When Sc2CoCu (P4/mmm) is calculated with r2SCAN meta-GGA, the shear modulus is 51.9 GPa, the Young's modulus is 132 GPa, the Poisson ratio is 0.27, the density is 5.41 g/cm³, the hydrostatic bulk modulus is 97.2 GPa and the universal anisotropy index is 0.03.
We ran r2SCAN meta-GGA on GaIrO4 (P21/c) and found that its formation energy is -1.35 eV per atom.
We ran r2SCAN+rVV10 on ordered Rb1.5Li0.5ThTe3 (C2/m) and found that its mean Bader charge (Rb) is 0.78 e, its mean Bader charge (Li) is 0.92 e, its mean Bader charge (Th) is 2.08 e and its mean Bader charge (Te) is -1.24 e.
We ran r2SCAN meta-GGA on Ta3Ni4Si4 (Immm) and found that its volume is 13.0 Å³ per atom.